First-principles data

Formula, Space group, Functional, Bulk modulus [GPa]
Cu(NH3)2CO3, P2_1/c, r2SCAN+rVV10, 30